Simulation summary

Q: What does hybrid DFT (HSE06) give for an oxygen self-interstitial in bixbyite In2O3 (most stable geometry for each charge state) (remark: not checked against measurements)?
A: The lowest eigenvalue of the elastic dipole tensor in charge state 0 (positive for lattice expansion) is 6.1 eV, the second-largest principal component of the elastic dipole tensor for charge state 0 (positive if the defect expands the lattice) is 8.2 eV and the highest principal component of the elastic dipole tensor, P_max (charge state 0, positive for expansion of the host) is 12.2 eV.

Q: What does HSEsol give for a complex of a magnesium substitutional on aluminum and a fluorine substitutional on oxygen in α-Al2O3 (most stable geometry for each charge state) (remark: the supercell may bias an open shell's anisotropy; not checked against measurements)?
A: The lowest principal value of the defect elastic dipole, q = +1, Fermi energy at the valence-band maximum (expansion positive) is 4.7 eV, the intermediate principal double-force moment of the defect (elastic dipole, positive = expansive), charge +1, Fermi level at the top of the valence band is 9.4 eV and the most positive principal value of the elastic dipole tensor for charge state +1, Fermi level pinned at the VBM (positive for an expansive defect) is 13.8 eV.

Task: estimate the hybrid DFT (HSE06) result for a hafnium substitutional on yttrium in cubic Y2O3 (most stable geometry for each charge state) (remark: the supercell may bias an open shell's anisotropy; not checked against measurements).
Answer: lowest eigenvalue of the elastic dipole tensor in charge state 0 (positive for lattice expansion) -6.9 eV, second-largest principal component of the elastic dipole tensor for charge state 0 (positive if the defect expands the lattice) -4.4 eV and highest principal component of the elastic dipole tensor, P_max (charge state 0, positive for expansion of the host) -2.3 eV

Q: What does DFT (r2SCAN) give for a complex of an interstitial fluorine atom and a carbon substitutional on oxygen in alpha-quartz SiO2 (P3221, trigonal) (most stable geometry for each charge state) (remark: not checked against measurements)?
A: The lowest principal value of the defect elastic dipole, q = -1, Fermi energy at the valence-band maximum (expansion positive) is 0.6 eV, the intermediate principal double-force moment of the defect (elastic dipole, positive = expansive), charge -1, Fermi level at the top of the valence band is 3.4 eV and the most positive principal value of the elastic dipole tensor for charge state -1, Fermi level pinned at the VBM (positive for an expansive defect) is 9.5 eV.

Q: What does DFT (r2SCAN) give for an oxygen divacancy in periclase (MgO) (most stable geometry for each charge state) (remark: not checked against measurements)?
A: The lowest eigenvalue of the elastic dipole tensor in charge state 0 (positive for lattice expansion) is 4.2 eV, the second-largest principal component of the elastic dipole tensor for charge state 0 (positive if the defect expands the lattice) is 4.2 eV and the highest principal component of the elastic dipole tensor, P_max (charge state 0, positive for expansion of the host) is 4.5 eV.

Task: estimate the DFT (r2SCAN) result for a gallium–arsenic divacancy in zinc-blende GaAs (F-43m, cubic) (most stable geometry for each charge state).
Answer: lowest eigenvalue of the elastic dipole tensor in charge state 0 (positive for lattice expansion) -2.7 eV, second-largest principal component of the elastic dipole tensor for charge state 0 (positive if the defect expands the lattice) 1.5 eV and highest principal component of the elastic dipole tensor, P_max (charge state 0, positive for expansion of the host) 1.5 eV

Task: estimate the hybrid DFT (HSE06) result for substitutional fluorine in C (Fd-3m, cubic) (most stable geometry for each charge state).
Answer: lowest principal value of the defect elastic dipole, q = -1, Fermi energy at the valence-band maximum (expansion positive) 15.9 eV, intermediate principal double-force moment of the defect (elastic dipole, positive = expansive), charge -1, Fermi level at the top of the valence band 15.9 eV and most positive principal value of the elastic dipole tensor for charge state -1, Fermi level pinned at the VBM (positive for an expansive defect) 31.5 eV

Q: What does DD-r²SCAN give for Ge on La's site in hexagonal La2O3 (P-3m1) (in its lowest form at each charge) (remark: not checked against measurements)?
A: The lowest principal value of the defect elastic dipole, q = +1, Fermi energy at the valence-band maximum (expansion positive) is -8.8 eV, the intermediate principal double-force moment of the defect (elastic dipole, positive = expansive), charge +1, Fermi level at the top of the valence band is -8.8 eV and the most positive principal value of the elastic dipole tensor for charge state +1, Fermi level pinned at the VBM (positive for an expansive defect) is 4.5 eV.

Task: estimate the DFT (r2SCAN) result for a complex of an interstitial cobalt atom and substitutional gallium in Si-I (most stable geometry for each charge state).
Answer: lowest eigenvalue of the elastic dipole tensor in charge state 0 (positive for lattice expansion) 2.3 eV, second-largest principal component of the elastic dipole tensor for charge state 0 (positive if the defect expands the lattice) 2.3 eV and highest principal component of the elastic dipole tensor, P_max (charge state 0, positive for expansion of the host) 3.8 eV

Q: What does hybrid DFT (HSE06) give for a zinc substitutional on silicon in 4H-SiC (P63mc, hexagonal) (most stable geometry for each charge state) (remark: not checked against measurements)?
A: The lowest principal value of the defect elastic dipole, q = -1, Fermi energy at the valence-band maximum (expansion positive) is 2.3 eV, the intermediate principal double-force moment of the defect (elastic dipole, positive = expansive), charge -1, Fermi level at the top of the valence band is 8.6 eV and the most positive principal value of the elastic dipole tensor for charge state -1, Fermi level pinned at the VBM (positive for an expansive defect) is 13.0 eV.

Task: estimate the hybrid DFT (HSE06) result for an interstitial lithium atom in InGaZnO4 (P2/m, monoclinic) (cation-ordered structure, lowest-energy configuration along the migration path) (remark: a rival form or path lies close; not checked against measurements).
Answer: lowest principal value of the defect elastic dipole, q = +1, Fermi energy at the valence-band maximum (expansion positive) 2.2 eV, intermediate principal double-force moment of the defect (elastic dipole, positive = expansive), charge +1, Fermi level at the top of the valence band 4.3 eV and most positive principal value of the elastic dipole tensor for charge state +1, Fermi level pinned at the VBM (positive for an expansive defect) 9.6 eV

Task: estimate the DFT (r2SCAN) result for Nb on Si's site in β-Si3N4 (P63/m) (in its lowest form at each charge) (remark: the supercell may bias an open shell's anisotropy; not checked against measurements).
Answer: lowest eigenvalue of the elastic dipole tensor in charge state 0 (positive for lattice expansion) 10.4 eV, second-largest principal component of the elastic dipole tensor for charge state 0 (positive if the defect expands the lattice) 18.4 eV and highest principal component of the elastic dipole tensor, P_max (charge state 0, positive for expansion of the host) 22.9 eV

Q: What does hybrid DFT (HSE06) give for an oxygen self-interstitial in monoclinic HfO2 (P21/c, monoclinic) (most stable geometry for each charge state) (remark: not checked against measurements)?
A: The lowest eigenvalue of the elastic dipole tensor in charge state 0 (positive for lattice expansion) is 2.4 eV, the second-largest principal component of the elastic dipole tensor for charge state 0 (positive if the defect expands the lattice) is 4.8 eV and the highest principal component of the elastic dipole tensor, P_max (charge state 0, positive for expansion of the host) is 6.2 eV.

Q: What does DD-r²SCAN give for Ga on Al's site next to O on N's site in wurtzite AlN (P63mc) (in its lowest form at each charge) (remark: not checked against measurements)?
A: The lowest principal value of the defect elastic dipole, q = +1, Fermi energy at the valence-band maximum (expansion positive) is -2.4 eV, the intermediate principal double-force moment of the defect (elastic dipole, positive = expansive), charge +1, Fermi level at the top of the valence band is -1.9 eV and the most positive principal value of the elastic dipole tensor for charge state +1, Fermi level pinned at the VBM (positive for an expansive defect) is 7.4 eV.

Q: What does DD-r²SCAN give for a complex of an interstitial hydrogen atom and an oxygen vacancy in ordered Hf0.5Zr0.5O2 (Pc, monoclinic) (ordered alloy, lowest-energy configuration for each charge state) (remark: not checked against measurements)?
A: The lowest principal value of the defect elastic dipole, q = -1, Fermi energy at the valence-band maximum (expansion positive) is -3.2 eV, the intermediate principal double-force moment of the defect (elastic dipole, positive = expansive), charge -1, Fermi level at the top of the valence band is -1.1 eV and the most positive principal value of the elastic dipole tensor for charge state -1, Fermi level pinned at the VBM (positive for an expansive defect) is 8.8 eV.

Task: estimate the DD-r²SCAN result for a magnesium substitutional on gallium in wurtzite GaN (most stable geometry for each charge state) (remark: unreliable, as a carrier is only weakly bound; not checked against measurements).
Answer: lowest eigenvalue of the elastic dipole tensor in charge state 0 (positive for lattice expansion) 0.5 eV, second-largest principal component of the elastic dipole tensor for charge state 0 (positive if the defect expands the lattice) 4.9 eV and highest principal component of the elastic dipole tensor, P_max (charge state 0, positive for expansion of the host) 5.8 eV